When the band of the Ge-O stretch of OH bonded to Ge (mixed with the Ge-O stretch of O bonded to Ge and Hf; the higher in wavenumber of 2 such; one mode per cell) at the reacting site after the step Ge-O-H* + Hf(NMe2)4 → Ge-O-Hf(NMe2)3* + HNMe2 (earlier: GeCl4 binds at O-H and loses Cl as HCl, then H2O replaces the grafted group's Cl with OH, releasing HCl (three times)) on α-cristobalite SiO₂(101) slab bearing 4.9 single silanols (≡Si-OH) per square nanometer of surface (1.6 nm² surface cell) is calculated with DFT-PBEsol (remark: the product may have lower forms), the d_avg of the bonds involved in the stretching mode is 1.738 angstrom.